| Compound | Symmetry | Method | Remark | Mixing energy relative to NiSn2 and NiIn2 in the Fm-3m structure [meV per atom] |
|---|---|---|---|---|
| Ni2InSn3 | Pn-3m | LDA | doubtful: it includes the strain energy of another functional's geometry | -28.40 |